Simulation summary

## 4H-SiC in P63mc, Si on C's site next to vanadium (V, which isn't a vacancy) on Si's site, 4H polytype, charge +2, spin 1/2, on the hexagonal site of C and the hexagonal site of Si, about Cs symmetry, nucleus: C with 4 Si at 1.84 to 1.89 Å, 3.68 Å from the atom with the most spin, mean of 2 alike
r2SCAN on HSE06 geometries results
remark: in a test radical the isotropic part was over 25% off the all-electron value
isotropic ¹³C hyperfine coupling constant: 5.39 MHz
dipolar part of the ¹³C hyperfine interaction, (A∥ − A_iso)/2: 0.90 MHz